SnZnBeSiP4 [I-4, #82] by DFT-r2SCAN (remark: without LO-TO splitting) -> highest-frequency Γ mode without LO–TO splitting 531 cm-1
GaAl3P3Sb [Cm], -2% uniaxial strain along [010] by GFN1-xTB (tight binding) (remark: without LO-TO splitting) -> highest-frequency Γ mode without LO–TO splitting 407 cm-1
Zn4CdS4Te [R3m, #160], in the MgZn4S4Te lattice by DFT-r2SCAN (remark: without LO-TO splitting) -> highest-frequency Γ mode without LO–TO splitting 350 cm-1
Al3PtTi2 [R-3m, #166] by DFT-HSE06 (remark: without LO-TO splitting) -> highest-frequency Γ mode without LO–TO splitting 545 cm-1
Ga2ZnPdLa [I-4m2, #119] by PET-OMat-S (machine-learned potential) (remark: without LO-TO splitting) -> highest-frequency Γ mode without LO–TO splitting 202 cm-1
η-Sn4Au [Ccce, #68], ε_biax = +0.8% in the (001) plane by MACE-MPA-0 (machine-learned potential) (remark: without LO-TO splitting) -> highest-frequency Γ mode without LO–TO splitting 119 cm-1
LiZrNO [P-6m2] by MACE-MPA-0 (machine-learned potential) (remark: without LO-TO splitting) -> highest-frequency Γ mode without LO–TO splitting 539 cm-1
chalcopyrite MgSiAs2 [I-42d] by DFT-PBEsol (remark: without LO-TO splitting) -> highest-frequency Γ mode without LO–TO splitting 389 cm-1
AlNbTi [P63/mmc, #194], under +1.2% shear between [11-20] and [1-100] by MACE-MPA-0 (machine-learned potential) (remark: without LO-TO splitting) -> highest-frequency Γ mode without LO–TO splitting 350 cm-1
corundum V2O3 [R-3c], -3% biaxial strain in the (10-10) plane by MACE-MPA-0 (machine-learned potential) (remark: without LO-TO splitting) -> highest-frequency Γ mode without LO–TO splitting 677 cm-1
AgCu2 [Fd-3m, #227] by PET-OMat-S (machine-learned potential) (remark: without LO-TO splitting) -> highest-frequency Γ mode without LO–TO splitting 317 cm-1
CdAs2 [I4122, #98], ε_biax = -1% in the (001) plane by DFT-PBEsol (remark: without LO-TO splitting) -> highest-frequency Γ mode without LO–TO splitting 254 cm-1
Cu2InAlS4 [I-42m], -4.5% uniaxial strain along [001], other dimensions held by DFT-PBEsol (remark: without LO-TO splitting) -> highest-frequency Γ mode without LO–TO splitting 473 cm-1
InTi4MgN2 [P-6m2, #187] by DFT-PBEsol (remark: without LO-TO splitting) -> highest-frequency Γ mode without LO–TO splitting 607 cm-1
RhNiCuIn [F-43m] by PET-OMat-S (machine-learned potential) (remark: without LO-TO splitting) -> highest-frequency Γ mode without LO–TO splitting 213 cm-1
Zn4TaZr [F-43m, #216] by DFT-PBEsol (remark: without LO-TO splitting) -> highest-frequency Γ mode without LO–TO splitting 308 cm-1
Al2RuNi [I-4m2, #119] by HSEsol (remark: without LO-TO splitting) -> highest-frequency Γ mode without LO–TO splitting 391 cm-1
Zn3MgHg2S6 [Cm, #8], under +2.25% shear between [001] and [010] by PET-OMat-S (machine-learned potential) (remark: without LO-TO splitting) -> highest-frequency Γ mode without LO–TO splitting 342 cm-1
AlGa2YN4 [Pm, #6] by DFT-PBEsol (remark: without LO-TO splitting) -> highest-frequency Γ mode without LO–TO splitting 773 cm-1
Hf3P4 [R-3m, #166], in the Th3P4 lattice by DFT-PBEsol (remark: without LO-TO splitting) -> highest-frequency Γ mode without LO–TO splitting 244 cm-1
Mo2SSe2Te [Pm, #6], ε_biax = +1% in the (001) plane by HSE06+D3 (remark: without LO-TO splitting) -> highest-frequency Γ mode without LO–TO splitting 416 cm-1
B20 AlPt by HISS (remark: without LO-TO splitting) -> highest-frequency Γ mode without LO–TO splitting 356 cm-1
SrCu2SiAs [I4mm] by PET-OMAD-S (machine-learned potential) (remark: without LO-TO splitting) -> highest-frequency Γ mode without LO–TO splitting 326 cm-1
AlCo3Y2 [R-3m, #166] by DFT-PBEsol (remark: without LO-TO splitting) -> highest-frequency Γ mode without LO–TO splitting 373 cm-1